Simulation summary

Cu$_2$InO$_4$ [I4$_1$/a, #88] by optB88-vdW => net magnetic moment 0.01 μB/atom